Computed values

At the CCSD(T)//ωB97X-D3(BJ) level, the gas-phase dissociative ionization e⁻ + Ge(OH)(OiPr) → Ge(OH)⁺ + OiPr + 2 e⁻ (remark: not checked against measurements) shows a thermodynamic threshold energy at 0 K of 11.04 eV.
According to DFT (PBEsol), t-phase (P42/nmc) HfO$_{2}$ with Ta dopants on 12.5% and compensating vacancies on 3.12% of the cation sublattice (stress-free, one quasi-random Hf27Ta4O64 cell) (remark: not checked against measurements; the tetragonal cell is distorted, and is tetragonal only on average) has a calculated electronic band gap (counting any defect levels) of 3.7 eV.
At the RPBE//rev-vdW-DF2 level, H loss from cyclo[CH$_{2}$CH$_{2}$CH$_{2}$CH$_{2}$CH$_{2}$CH$_{2}$]* to the surface, giving cyclo[CH$_{2}$CH$_{2}$CH$_{2}$CH$_{2}$CH$_{2}$CH]* + H*, on Co(0001) (remark: the reactant is unbound in this method, so this means little) shows a reaction barrier measured from the adsorbed reactant of 1.18 eV.
According to ωB97M-V//ωB97X-D3(BJ), dissociative electron capture by gaseous RhClBr to give RhCl + Br⁻ (remark: not checked against measurements) has a thermodynamic threshold energy at 0 K of -0.78 eV.